HSEsol gives Ni5SbGe2S8 (No. 1) (closely spaced dopants) a density of states within about 0.4 eV of the Fermi energy of 0.431 states/eV per atom.

mBEEF gives Mo at the Si position in magnesium orthosilicate (No. 36) (on 1 of 6 sublattice sites) (remark: doubtful: it includes the strain energy of another functional's geometry) a substitutional energy of 3.3 eV.

HSE06 predicts that a (010)-oriented strontium carbonate surface (No. 11) (slab thickness = 5.1 Å) has a surface energy of 0.7 J m⁻².

HSE06 predicts that HgAl2Ga2Sb4Te (No. 6) has a mixing enthalpy with respect to R3m HgGa4Sb4Te and R3m HgAl4Sb4Te of 2.254 meV per atom.

HSE06+D3 gives a 2D sheet of Sb3AsSe6 (No. 11) (2-layer) an ionization potential (IP) of 5.2 eV.

PBEsol gives Sc6Te4S (No. 12) a density of states within about 0.4 eV of the Fermi energy of 0.563 states/eV per atom, a G_H of 28.50 GPa, a VRH-averaged elastic modulus E of 73.59 GPa, a largest normal-mode wavenumber at the simulation cell's Brillouin-zone center of 408.0 cm^-1, a Poisson's ratio ν_H in the Hill approximation of 0.291 and a longitudinal acoustic velocity (polycrystalline average) of 4.359 km s⁻¹.

TASK predicts that Zr2InN (No. 63) has a density of states within about 0.2 eV of the Fermi energy of 0.504 states/eV per atom.

PBEsol gives a (110)-oriented Fe4Pt3Ni surface (No. 123) (slab thickness = 5.6 Å) a surface energy of 2.5 J m⁻².